## [Sc(OH)$_2$(H$_2$O)$_4$]⁺ in aqueous solution, octahedral, S = 0
B3LYP-D4/C-PCM with no outer waters results
remark: a structure keeps a stray imaginary mode
Sc–O(hydroxide) bond distance: 1.953 angstrom
shortest bond distance between scandium and an aqua ligand: 2.222 angstrom
maximum Sc–O distance to coordinated water: 2.267 angstrom